{"formula": "4H-silicon carbide", "sg": "P6_3mc, no. 186", "case": "v(C)-O(C), on the hexagonal site of C and the quasi-cubic site of C, net spin 1 μB at charge +3 and 0 μB at charge +2", "xc": "HISS + one-dimensional multiphonon theory with HSE06 coupling", "remark": "one charge is never the lowest (negative U); the pair isn't bound at some charges; the repulsion is overstated; such values missed their lab check badly, and real capture can be far faster", "σ_p(T = 300 K) for direct multiphonon capture of a hole at a defect of charge +2 [cm²]": 7e-20}